With ωB97X-D3(BJ), we obtain for the product complex of the gas-phase ligand exchange Mo(N(CH3)2)4 + AlH3 → MoH(N(CH3)2)3 + AlH2(N(CH3)2) (total electron spin 0) an Al–N separation for the bond created by the reaction of 1.91 Å and a Mayer bond order for the aluminum–nitrogen bond established in the course of the reaction of 0.67. Calculations on the reaction (CH3)2NNH2* → CH3N(CH2)NH2* + H* on Rh(111) precovered with 3.0 CH2CHCH2 per nm² (1.01 nm² cell) with harmonic transition-state theory on optB88-vdW//rev-vdW-DF2 (remark: the same calculation in rev-vdW-DF2 missed its lab check on clean surfaces' barriers; the barrier may be too high, as the path starts above the reactants' lowest state; the layer rearranges into a higher form than its reference, and a lower one may exist; any barrier to entering the layer is left out; may be too fast, as any rise to the separated fragments isn't counted) yield a log10 of the unblocked reaction probability per gas-surface encounter at 300 °C (no blocking by the layer) of -5.2. Calculations on N3≡Ga• + NH2 near the polar-face SiO2/GaN interface (depth 0.6 Å in the GaN, Ga-polar (0001) face against SiO2, interface 1) with TASK (remark: one site in one model; a metastable level in HSE06; a lower structure may be missing; the passivant also bonds to other atoms; its depth differs with its charge; the same calculation in HSE06 missed its lab check) yield a thermodynamic charge transition level ε(+2/+1) referenced to the GaN valence band maximum of 0.20 eV. Calculations on adsorbed SiH3CH3 on the Ni-terminated δ-phase Ni2Si(100) slab (lattice parameters b < a < c) with a preadsorbed PF3 coverage of 2.9 nm⁻² (A = 1.05 nm²) with rev-vdW-DF2 (remark: it may split as it lands) yield a shortest adsorbate-to-substrate Si–Ni bond distance of 2.31 Å, a shortest adsorbate-to-substrate H–Ni bond distance of 1.54 Å, a C–H bond distance in the adsorbate of 1.10 Å, a C–Si bond distance in the adsorbate of 1.87 Å and a longest silicon-hydrogen bond length in the adsorbate of 1.82 Å. Calculations on a free-standing wire, 1.27 nm across and running along [110], of tantalum carbide (TaC) (#225) (36 atoms per unit cell, composition Ta18C18) with r²SCAN (remark: magnetic here, unlike the bulk, perhaps spuriously; functionals differ widely on its moments; its moments gain little, and may vanish with more k-points) yield a maximum atomic magnetic moment of 0.20 μ_B, a minimum atomic magnetic moment m_min (negative when opposite to the largest moment) of -0.17 μ_B and a Σμ_i over all atoms in the 36-atom cell of 0.10 μ_B. Calculations on the reaction Zn(C2H5)2* → Zn(C2H5)* + C2H5* on Ir(111) precovered with 6.8 Cl per nm² (1.03 nm² cell) with rev-vdW-DF2 (remark: the saddle is mainly another motion than the bond's breaking) yield a length of the breaking Zn-C bond in the transition state of 2.10 Å, a ν‡ (magnitude of the imaginary frequency, fixed slab) of 8 cm-1, a Bader charge on the adsorbate in the transition state (net) of 0.47 e and a ZPE correction to Ea,fwd of 0.00 eV. Calculations on gaseous GeF2(NH2) (name: amidodifluorogermanium) with binary-encounter-Bethe (BEB) theory on Hartree-Fock orbitals with an ωB97M-V threshold (remark: this method missed its lab check) yield a peak electron-impact TICS of 6.82 Å². Calculations on adsorbed Si2H6 on Si/Ti-terminated Ti5Si3(0001) with detailed balance with unit sticking on optB88-vdW//rev-vdW-DF2 (remark: the same calculation in rev-vdW-DF2 missed its lab check on binding energies; the program warned about an electronic state) yield a log10 k_des (s⁻¹) at 200 °C of -8.9, a log10 k_des (s⁻¹) at 300 °C of -4.4 and a log10 k_des (s⁻¹) at 400 °C of -1.3. With PBEsol on r2SCAN geometries, we obtain for Re migration by the interstitial mechanism in Nb4N3 (I4/mmm) (remark: not checked against measurements; a lower path may be missing) a migration barrier within the (001) plane of 2.63 eV, an Em (3D) of 3.15 eV and a solution energy at the highest saddle point, relative to bulk Re of 9.88 eV. Calculations on the Y_Zr–H_i pair in baddeleyite (zirconia) (charge +1, spin 1/2, about C1 symmetry, nucleus: O with 3 Zr at 2.14 to 2.17 Å and 1 O at 2.31 Å, 2.31 Å from the atom with the most spin) with HSE (remark: a lower, rearranged state exists) yield a ¹⁷O isotropic hyperfine coupling constant of -58.1 MHz, an axial component of the ¹⁷O hyperfine tensor, (A∥ − A_iso)/2 of -69.1 MHz, an e²qQ/h for ¹⁷O of -7.17 MHz, an asymmetry parameter η of 0.20, a Voronoi spin population of the atom of 0.434 electrons and a Ns↑ − Ns↓ in the atom's PAW sphere of 0.010 electrons. Calculations on near-interfacial V_O in an amorphous La2O3/HfO2 bilayer, both layers amorphous (1.5 Å deep in a-La2O3 from interface 2, bonded to 1 Hf and 2 La, for EF at the valence band edge of a-La2O3 and O2 molecules as the reservoir) with HISS (remark: one site in one model; not checked against measurements) yield a defect formation energy in charge state +1 of 2.43 eV and a defect formation energy in charge state 0 of 6.90 eV. With rev-vdW-DF2, we obtain for the reaction RuCl4* + H* → RuCl3* + HCl* on Al/Ru-terminated RuAl(110) (remark: this method missed its lab check; only an estimate, as no saddle converged) an activation barrier with respect to the separately adsorbed reactants of 2.36 eV. With RPBE//r2SCAN+rVV10, we obtain for the reaction O(surface) + 1/2 S2(g) → S(surface) + 1/2 O2(g) on S-substituted monoclinic WO3(001) (2.8 O/nm² replaced, initially bare surface) (cell area 1.08 nm²) (remark: not checked against measurements) a mean reaction energy between zero coverage and this coverage of 1.80 eV. Calculations on the removal of one surface atom as GeCl2(g) on Ge(111) with a full top-site H termination (one H per top Ge atom) after adsorbing 3.2 HCl per nm² (cell area 1.25 nm²) with RPBE//r2SCAN+rVV10 (remark: not checked against measurements; a rebuilt layer, which a real surface needn't reach; an upper bound) yield an energy cost of removal at the easiest site found, with any ligands abstracted from the surface of 1.47 eV. Calculations on an In atom (bonded to 5 O at 2.08 to 2.33 Å) in amorphous In-Ga-Zn oxide (In:Ga:Zn = 5:1:6) (defect-free, quenched sample 5) with HSE06 on r2SCAN geometries (remark: such values missed their lab check, which had only other elements; a learned potential made the glass) yield a ¹¹⁵In nuclear quadrupole coupling constant (C_Q) of 321 MHz. Calculations on the Mg_Si–P_C pair in 4H-silicon carbide (4H polytype, charge -1, C3v symmetry, local vibrational mode: the 4th highest of 5, mostly of atoms other than the defect's Mg, 2-fold degenerate, in a phonon gap) with r²SCAN yield a normalised kinetic energy distribution (KED) weight of the Si atom contributing less to the mode out of 2 nearby of 0.04. Calculations on SiHCl3* → SiHCl2* + Cl* on Co/Si-terminated CoSi(100) with 1.3 iPr-amd per nm² (1.56 nm² cell, iPr-amd: N,N'-diisopropylacetamidinate) with r2SCAN+rVV10//rev-vdW-DF2 (remark: the same calculation in rev-vdW-DF2 missed its lab check on clean surfaces' barriers; the saddle is mainly another motion than the bond's breaking; the slab's lower magnetic state isn't used) yield a reaction barrier measured from the adsorbed reactant of 0.21 eV and a transition-state energy relative to the separately adsorbed products of 2.15 eV. With r2SCAN+rVV10//rev-vdW-DF2, we obtain for the reaction SiH(CH3)3* → SiH(CH3)2* + CH3* on Pt(111) (remark: the same calculation in rev-vdW-DF2 missed its lab check; it probably has a faster way to split) a reaction barrier measured from the adsorbed reactant of 0.90 eV and a TS energy vs. gas-phase reactant of 0.25 eV. Calculations on an ordered monolayer of the amine C12H27N (R-NH2 → RNH2*, R = dodecyl) on clean RuO2(110) surface (areal density 3.4 nm⁻², 2-molecule supercell) with optB88-vdW on rev-vdW-DF2 geometries (remark: not checked against measurements; r2SCAN+rVV10's magnetism here may be an artefact; without spin, though the layer may be magnetic) yield an energy of reaction per attached molecule starting from the unfunctionalised substrate and the gas (negative if downhill) of -3.30 eV. With r²SCAN, we obtain for an O atom (bonded to 2 In and 1 Ga at 1.78 to 2.18 Å) in non-crystalline In–Ga–Zn oxide with [In]:[Ga]:[Zn] = 2:3:1 (pristine, quenched model 5) (remark: such values missed their lab check; a learned potential made the glass) a ¹⁷O C_Q of 5.26 MHz and an electric field gradient asymmetry parameter of 0.39. Calculations on fcc Cu with Ru at its Σ7 (111) twist grain boundary (dopant on Cu site, 2.58 dopant atoms/nm²) with r²SCAN (remark: the solute's site lies off the boundary plane; the solute changed the boundary's structure) yield a min. Ru-Cu interatomic distance, d_min of 2.54 Å, a Bader partial charge on the Ru solute of -0.24 e and a segregation-induced normal expansion of the grain boundary, relative to the undecorated boundary of 0.03 Å. Calculations on the band of the twist of BH2 bonded to two Ge (mixed with the wag of H bonded to B and Ge; one mode per cell) at the reacting site after the step B2H6(g) → BH3* + BH3(g) (at two bonded surface atoms (bare Ge and bare Ge)) on otherwise H-terminated Si(110) (simulation cell of 1.3 nm²) with r2SCAN+rVV10 (remark: not checked against measurements; the product may have lower forms) yield an IIR per cell (E ⊥ surface) of 0.6 km/mol. With r2SCAN+rVV10, we obtain for a (001) superlattice composed of the perovskites SrTiO3 and SrZrO3 (alternating 3 and 1 cation layers, stress-free, SG Pc (No. 7), pseudocubic a ≤ b) (remark: this method missed its lab check; the cell is polar, so this may be a frozen ferroelectric's response; its symmetry isn't settled; omits the quantum motion that keeps real SrTiO3 non-polar) a soft-mode frequency (E ∥ a) of 25 cm-1, a polar soft-mode frequency ωSM along b of 25 cm-1, a soft-mode frequency (E ∥ c) of 152 cm-1, a fraction of the a-axis ionic permittivity due to the soft mode of 0.26, a soft-mode fraction of the ionic dielectric tensor component ε_ion,bb of 0.26 and a c-axis soft-mode contribution normalized to the c-axis ionic dielectric constant of 0.36. Calculations on the W_Hf–Y_Hf pair in ordered Hf0.5Zr0.5O2 (#7) (polar orthorhombic phase, Hf and Zr in alternate (001) planes, charge -1, spin 1, about C1 symmetry, nucleus: Hf with 7 O at 2.05 to 2.25 Å, 3.53 Å from the atom with the most spin) with PBEsol on HSE06 geometries yield a Voronoi spin population of the atom of 0.004 electrons.